| Compound | System | Functional | Remark | Result |
|---|---|---|---|---|
| an isolated pair of neutral Te and Tl atoms | lowest electronic state found, relative to the separate atoms | scalar-relativistic LDA | not checked against measurements | interatomic potential energy U(r) at r = 0.4 Å 8983.9 eV; interatomic potential energy U(r) at r = 0.45 Å 6300.7 eV; interatomic potential energy U(r) at r = 0.5 Å 4577.1 eV; interatomic potential energy U(r) at r = 0.6 Å 2574.8 eV; interatomic potential energy U(r) at r = 0.7 Å 1495.0 eV; interatomic potential energy U(r) at r = 0.8 Å 903.5 eV |
| isolated neutral K–Zn atom pair | lowest-energy state found, with respect to the isolated atoms | scalar-relativistic MP2 | not checked against measurements | interatomic potential energy U(r) at r = 1.1 Å 57.82 eV; interatomic potential energy U(r) at r = 1.2 Å 39.16 eV; interatomic potential energy U(r) at r = 1.3 Å 26.93 eV; interatomic potential energy U(r) at r = 1.4 Å 18.95 eV; interatomic potential energy U(r) at r = 1.5 Å 13.70 eV; interatomic potential energy U(r) at r = 1.6 Å 10.18 eV |
| isolated neutral B–Pb atom pair | lowest-energy state found, with respect to the isolated atoms | scalar-relativistic MP2 | not checked against measurements; lacks spin-orbit coupling, which matters here | interatomic potential energy U(r) at r = 1.4 Å 8.555 eV; interatomic potential energy U(r) at r = 1.5 Å 4.619 eV; interatomic potential energy U(r) at r = 1.6 Å 2.015 eV; interatomic potential energy U(r) at r = 1.8 Å -0.713 eV; interatomic potential energy U(r) at r = 2 Å -2.019 eV |
| an isolated pair of neutral Ge and In atoms | lowest electronic state found, relative to the separate atoms | scalar-relativistic LDA | not checked against measurements | interatomic potential energy U(r) at r = 0.3 Å 9559.9 eV; interatomic potential energy U(r) at r = 0.35 Å 6413.6 eV; interatomic potential energy U(r) at r = 0.4 Å 4517.0 eV; interatomic potential energy U(r) at r = 0.5 Å 2285.5 eV; interatomic potential energy U(r) at r = 0.6 Å 1244.3 eV; interatomic potential energy U(r) at r = 0.7 Å 736.5 eV |